DFT results

Crystal; System; Functional; Remark; −E_ads, relative to the free atom (positive for stable adsorption) [eV]
single Pd adatom on Si(111), with one CH3 on each top Si atom; without surface reaction; rev-vdW-DF2; "the same calculation in r2SCAN+rVV10 missed its lab check; may include a change of the surface itself; an atom lies within the surface; a lower structure may have been missed"; 3.05
a single Rh adatom on α-cristobalite SiO2(101) with 4.9 F per nm²; unreacted with the surface; rev-vdW-DF2; "the same calculation in r2SCAN+rVV10 missed its lab check; an atom lies within the surface"; 0.99